Simulation summary

## trigonal TaMoS<sub>3</sub>Te (P3m1, No. 156), biaxial ε<sub>∥</sub> = +1%, (0001) plane
r²SCAN+D3(BJ) results
spin polarisation in the vicinity of the Fermi level: -29.32 %
highest spin moment of any atom: 0.358 Bohr magnetons
strain energy: 2.352 meV per atom
mean in-plane stress σ<sub>∥</sub> (positive = tensile): 1.893 GPa

## rhombohedral CaCrF<sub>6</sub> (R-3m, No. 166)
r2SCAN results
spin polarisation in the vicinity of the Fermi level: 100 %
highest spin moment of any atom: 1.793 Bohr magnetons

## CeAu₂Al (Fm3̄m, No. 225), with the lattice vectors of CeAu₂In
PBEsol results
spin polarisation in the vicinity of the Fermi level: 51.47 %
highest spin moment of any atom: 0.418 Bohr magnetons

## Sc3CoIn2 (P4/mmm), +1.2% biaxial strain in the (110) plane
HSE06 results
remark: doubtful
spin polarisation in the vicinity of the Fermi level: 7.43 %

## Ti2Ag3 (C2/m)
PBEsol results
spin polarisation in the vicinity of the Fermi level: 22.53 %
Hill-averaged shear modulus G<sub>H</sub>: 41.09 GPa
modulus of elasticity (Hill average): 111.0 GPa
VRH Poisson's ratio: 0.350
polycrystalline P-wave velocity: 4.604 km/s
speed of sound (shear waves, polycrystal): 2.209 km/s

## Mn2CoSn (F-43m), +2% biaxial strain in the (111) plane
MS-PBEl results
remark: doubtful: the run may have ended in a false, metastable or unconverged electronic or spin state
spin polarisation in the vicinity of the Fermi level: -25.26 %
highest spin moment of any atom: 3.754 Bohr magnetons

## NiF3 (R-3c), on the lattice of PdF3
PBEsol results
remark: doubtful
spin polarisation in the vicinity of the Fermi level: -43.60 %

## trigonal Re<sub>3</sub>Se<sub>4</sub>Te<sub>2</sub> (P-3m1, No. 164)
PBEsol results
remark: doubtful
spin polarisation in the vicinity of the Fermi level: 72.22 %
highest spin moment of any atom: 0.986 Bohr magnetons

## tetragonal MnAl (P4/mmm, No. 123), 15 GPa
HSE06 results
spin polarisation in the vicinity of the Fermi level: -37.19 %
highest spin moment of any atom: 3.529 Bohr magnetons
lab value: MnAl (τ, P4/mmm) at ambient pressure: ordered moment 1.94 μB (for Mn)